Calculated properties

tantalum pentoxide (Pmm2, no. 25), +1.5% shear strain between [100] and [001]; DFT (PBEsol); mean distance to the nearest neighbour 1.932 Å; shortest distance from Ta to its first shell of neighbours 1.920 Å; longest distance from Ta to its first shell of neighbours 2.329 Å
indium monosulfide, nanosheet, +3.2% uniaxial strain in its plane, at right angles to a shortest lattice vector, other dimensions held; HSE06+D3(BJ)-ATM; electron affinity 4.34 eV